First-principles data

When B1 radium sulphide is calculated with LDA, the reflectivity at 58.4 nm (TDDFT) is 15.8 %, the reflectivity at 30.4 nm (TDDFT) is 0.22 %, the TDDFT absorption depth at 58.4 nm is 7.7 nm and the TDDFT absorption depth at 30.4 nm is 128.2 nm.